{"formula": "isolated platinum adatom on the (100) surface of copper subjected to 1.5% tensile biaxial strain", "xc": "r2SCAN+rVV10", "remark": "this method missed its lab check on metal adatoms", "adsorption energy relative to the free atom (negative = bound) [eV]": -5.461}
{"formula": "single Pd atom adsorbed on a two-monolayer pseudomorphic Pd film on Ru(0001)", "xc": "RPBE", "remark": "the same calculation in r2SCAN+rVV10 missed its lab check on metal adatoms; the added element's arrangement is assumed", "adsorption energy relative to the free atom (negative = bound) [eV]": -2.158}
{"formula": "single Cu adatom on 1 ML pseudomorphic Ta/Mo(110)", "xc": "r2SCAN+rVV10", "remark": "this method missed its lab check on metal adatoms; the added element's arrangement is assumed", "adsorption energy relative to the free atom (negative = bound) [eV]": -4.017}
{"formula": "a single Ru adatom on two layers of pseudomorphic Ni on Co(0001)", "xc": "r2SCAN+rVV10", "remark": "this method missed its lab check on metal adatoms; the added element's arrangement is assumed", "adsorption energy relative to the free atom (negative = bound) [eV]": -4.708}